[r2SCAN with the gap of HSE06, with independent particles] ZnAlSbTe (space group Pca21): max. principal RI (λ = 633 nm) = 3.26
[r2SCAN with the gap of HSE06, with independent particles] BaAgTeF (space group P4/nmm): max. principal RI (λ = 633 nm) = 2.64
[r2SCAN with the gap of HSE06, with independent particles] La2TaNbO2N4 (space group Pmn21): max. principal RI (λ = 633 nm) = 3.34